Computed values

BaCl2 in P-62m, (11-20) surface
functional: r²SCAN+rVV10
E$_{surf}$: 0.44 J/m^2